DFT results

* ScInGaN$_3$ [#156]: SevenNet-0 (machine-learned potential) enthalpy of formation -0.55 eV/atom
* CsCl-type SbIn [Pm-3m]: DFT (PBEsol) electronic density of states near the Fermi level (within about 0.2 eV) 0.582 states/eV per atom, mean Fermi velocity ⟨v$_F$⟩ 11.27 10⁵ m/s
* Mg$_3$ZnO$_4$ [#8]: DFT (PBEsol) incompressibility 126 GPa
* ScAlN2 [P3m1], -3% biaxial strain in the (0001) plane: DFT (PBEsol) longitudinal wave velocity of the polycrystalline aggregate 8.793 km s⁻¹, aggregate shear-wave velocity V$_S$ 4.237 km s⁻¹, Θ$_D$ (elastic) 620.2 K
* Pd [Fm-3m], +0.75% biaxial strain in the (001) plane: DFT (r2SCAN) basal-plane ρ$_e$-ph at 300 K 9.768 micro-ohm cm, ρ$_{ph}$(300 K) along c 9.988 micro-ohm cm, λ 0.403, electronic MFP λ$_e$ (T = 300 K) 7.609 nm [experimental value: unstrained Pd (Fm-3m): resistivity 10.8 μΩ cm (293 K)]
* CdSb$_2$O$_6$ [#162]: DFT (PBEsol) lowest optical-branch frequency at the BZ center (negative for an imaginary mode) 111.9 cm⁻¹, isotropic average of the lattice thermal conductivity tensor at 300 K 8.197 W m⁻¹ K⁻¹, lattice thermal conductivity κ$_⊥$ (normal to c) at 300 K 9.856 W m⁻¹ K⁻¹, lattice contribution to the c-axis thermal conductivity at 300 K 4.879 W m⁻¹ K⁻¹, isotopically pure lattice thermal conductivity κ$_{pure}$ at 300 K, averaged over x, y and z 8.282 W m⁻¹ K⁻¹
* AlBPSb [#156]: PET-MAD-S 1.6 (machine-learned potential) polycrystalline shear modulus in the Voigt-Reuss-Hill approximation 55.73 GPa, VRH-averaged elastic modulus E 137.6 GPa, elastic stiffness coefficient c$_{11}$ 171.2 GPa, elastic stiffness coefficient c$_{12}$ 50.09 GPa, elastic stiffness coefficient c$_{13}$ 29.66 GPa, elastic stiffness coefficient c$_{33}$ 217.5 GPa
* ε-titanium(II) hydride: DFT (PBEsol) elastic stiffness coefficient c$_{13}$ 127.6 GPa, elastic stiffness coefficient c$_{33}$ 170.1 GPa, elastic stiffness coefficient c$_{44}$ 21.13 GPa, directionally averaged bare plasma frequency 3.189 eV, Drude plasma frequency for light polarized in the basal plane 3.116 eV, ħω_p,c 3.329 eV